First-principles data

γ′-Fe4N (110) surface (#221), terminated by 2 Fe over Fe2N by r²SCAN => work function Φ 3.95 eV
As4 S3 Si1 Y8 (10-11) surface (#166), terminated by half a plane of Y over As2S2 by r²SCAN => work function Φ 2.90 eV